{"formula": "InSnF3", "sg": "R3m", "xc": "r2SCAN with independent particles and HSE06's gap, at 589 nm", "birefringence at 589 nm, if that lies below the direct gap": 0.697, "refractive index at 589 nm, if that lies below the direct gap": 2.36}
{"formula": "Ba2CuO2F", "sg": "R-3m", "xc": "r2SCAN with independent particles and HSE06's gap, at 589 nm", "birefringence at 589 nm, if that lies below the direct gap": 0.095, "refractive index at 589 nm, if that lies below the direct gap": 1.87}